DFT results

With DFT (PBEsol), we obtain for a neutral Co_Si center (site 3 of 5) in monoclinic CoNi4Si10 (C2/m, monoclinic) (supercell size: 45 atoms) a DOS near EF (about ±0.4 eV) of 0.310 states/eV per atom, a spin polarization near EF of -9.57 %, a M_tot per cell of 1.197 μB and a maximum site-projected spin moment of 0.877 μB.

With hybrid DFT (HSE06), we obtain for a P_Si center (site 7 of 8) in monoclinic ordered Si0.5Ge0.3125Sn0.1875 (Cm, monoclinic) (1 out of 16) a DOS near EF (about ±0.4 eV) of 0.168 states/eV per atom.

Calculations on As substituting for N in Ba4N2F (R-3m) (1 in 8) with r2SCAN+rVV10 yield a DOS near EF (about ±0.4 eV) of 0.261 states/eV per atom.

Calculations on a neutral V_Sb center (next to 10 Ti) in monoclinic Ti10AuSb5 (C2, monoclinic) (supercell size: 32 atoms) with AM05 yield a DOS near EF (about ±0.4 eV) of 1.098 states/eV per atom.

Calculations on a Pb_Si center (site 1 of 4) in orthorhombic Si2CGe (Pmc2_1, orthorhombic) (1 out of 16) with hybrid DFT (HSE06) (remark: doubtful: the cell, or its vacuum, may be too small for this result) yield a DOS near EF (about ±0.4 eV) of 0.068 states/eV per atom.

With DFT (r2SCAN), we obtain for a Ca_Y center (site 2 of 3) in tetragonal ordered Mg0.8Zn0.2Y (P4/mmm, tetragonal) (Ca doping level: 5%) a DOS near EF (about ±0.4 eV) of 0.922 states/eV per atom.

With MVS, we obtain for tetragonal LaZn2GaGe (P4/nmm, tetragonal) a DOS near EF (about ±0.4 eV) of 0.174 states/eV per atom.

Calculations on a neutral V_Ag center in rhombohedral AgCu2Al4 (R-3m, rhombohedral) (supercell size: 28 atoms) with vdW-DF-cx yield a DOS near EF (about ±0.4 eV) of 0.294 states/eV per atom.

Calculations on D019 WIr3 with MS2 yield a DOS near EF (about ±0.4 eV) of 0.559 states/eV per atom.

With DFT (PBEsol), we obtain for a Zr_Hf center in rhombohedral Al4Hf2NbC6 (R-3m, rhombohedral) (1 out of 8) a DOS near EF (about ±0.4 eV) of 0.189 states/eV per atom.

With hybrid DFT (HSE06), we obtain for tetragonal Sr2Ir3PtGa4 (P-4m2, tetragonal) a DOS near EF (about ±0.4 eV) of 0.295 states/eV per atom.

Calculations on tetragonal Y6Ag4AlGa (I4/mmm, tetragonal) with optB88-vdW yield a DOS near EF (about ±0.4 eV) of 0.786 states/eV per atom.

Calculations on In substituting for Ga (site 2 of 3) in U2RuGa8 (P4/mmm) (6.25% In) with DFT (r2SCAN) (remark: not the ground state) yield a DOS near EF (about ±0.4 eV) of 0.540 states/eV per atom, a spin polarization near EF of 20.36 % and a maximum site-projected spin moment of 2.223 μB.

Calculations on tetragonal MgPt5As (P4/mmm, tetragonal) with vdW-DF yield a DOS near EF (about ±0.4 eV) of 0.441 states/eV per atom.

Calculations on Zr3RuRh2 (P4/mmm) with HSEsol yield a DOS near EF (about ±0.4 eV) of 0.606 states/eV per atom.

Calculations on orthorhombic Mg3Y3Hg3TlIn2 (Imm2, orthorhombic) with DFT (PBEsol) yield a DOS near EF (about ±0.4 eV) of 0.327 states/eV per atom and a mixing energy relative to MgYHgTl and MgYHgIn in the F-43m structure of -0.199 meV per atom.

With hybrid DFT (HSE06), we obtain for a neutral Mg_As center in cubic Mg4Rh7As6 (Im-3m, cubic) (supercell size: 34 atoms) a DOS near EF (about ±0.4 eV) of 0.226 states/eV per atom.

Calculations on a Ga_Al center (next to 8 Al and 4 W) in tetragonal W2RuAl5 (P4/mmm, tetragonal) (1 out of 20) with DFT (PBEsol) yield a DOS near EF (about ±0.4 eV) of 0.591 states/eV per atom.

With r2SCAN+rVV10, we obtain for a two-dimensional (2D) nanosheet of PtTa2S2Se4 a DOS near EF (about ±0.4 eV) of 0.133 states/eV per atom.

Calculations on a neutral C_i center in tetragonal RuNi4 (I4/m, tetragonal) (supercell size: 30 atoms) with hybrid DFT (HSE06) (remark: doubtful: the average over energy may be far from the value at the Fermi level itself, and can even change the other way) yield a DOS near EF (about ±0.4 eV) of 0.696 states/eV per atom.

With hybrid DFT (HSE06), we obtain for Ni substituting for Pt in Ir2Pt (Cmcm) (1 in 12) a DOS near EF (about ±0.4 eV) of 0.844 states/eV per atom.

Calculations on a neutral V_Si center in cubic La4Si3 (I-43d, cubic) (supercell size: 28 atoms) with DFT-LDA yield a DOS near EF (about ±0.4 eV) of 0.774 states/eV per atom.

With DFT (PBEsol), we obtain for monoclinic HfTe4 (C2/c, monoclinic) a DOS near EF (about ±0.4 eV) of 0.273 states/eV per atom.

With DFT (r2SCAN), we obtain for a neutral Ni-on-Fe antisite in Fe3PtNi4 (R-3m) (32-atom cell) a DOS near EF (about ±0.4 eV) of 0.787 states/eV per atom, a spin polarization near EF of -66.65 %, a M_tot per cell of 46.93 μB and a maximum site-projected spin moment of 3.108 μB.

Calculations on a neutral V_C center (site 5 of 5) in triclinic ordered Ta0.5Nb0.5C (P-1, triclinic) (supercell size: 32 atoms) with HSE03 yield a DOS near EF (about ±0.4 eV) of 0.309 states/eV per atom.

With hybrid DFT (HSE06), we obtain for a neutral V_Y center in orthorhombic Y2Ge3 (Immm, orthorhombic) (supercell size: 25 atoms) a DOS near EF (about ±0.4 eV) of 0.344 states/eV per atom.

With DFT (PBEsol), we obtain for a neutral V_Bi center in hexagonal BaAu3Bi3 (P6_3/m, hexagonal) (supercell size: 28 atoms) a DOS near EF (about ±0.4 eV) of 0.389 states/eV per atom.

With rev-vdW-DF2, we obtain for trigonal ordered PtSe1.8Te0.2 (P3m1, trigonal) a DOS near EF (about ±0.4 eV) of 0.274 states/eV per atom.

Calculations on Cu substituting for Mg in AlB2-type MgB2 (P6/mmm) (4.17% Cu) with optB88-vdW (remark: doubtful: the k-mesh, or the interpolation on it, may be too coarse) yield a DOS near EF (about ±0.4 eV) of 0.215 states/eV per atom.

Calculations on a neutral C interstitial in In9Sn2Bi (P4/mmm) (24-atom cell) with BEEF-vdW yield a DOS near EF (about ±0.4 eV) of 0.483 states/eV per atom.

Calculations on monoclinic Mg3YLu3Co2 (Pm, monoclinic) with DFT (PBEsol) yield a DOS near EF (about ±0.4 eV) of 0.870 states/eV per atom and a mixing energy relative to Mg3Y4Co2 and Mg3Lu4Co2 in the P2/m structure of 4.674 meV per atom.

Calculations on a Pt_Ni center (site 4 of 5) in trigonal Ru2Co3Ni5 (P3m1, trigonal) (Pt doping level: 6.67%) with DFT (r2SCAN) yield a DOS near EF (about ±0.4 eV) of 1.095 states/eV per atom, a spin polarization near EF of -37.88 % and a maximum site-projected spin moment of 2.043 μB.